DFT results

* near-interface As vacancy at Al₂O₃ on cation-terminated In₀.₅Ga₀.₅As(001), 4.8 Å into the In0.5Ga0.5As from interface 2, the lower cation-terminated (001) face of In0.5Ga0.5As against Al2O3, at a site bonded to 2 Ga + 2 In: HISS (remark: one site in one model; shallow levels aren't counted) charge state with the lowest formation energy at every Fermi level in the In₀.₅Ga₀.₅As gap 1 e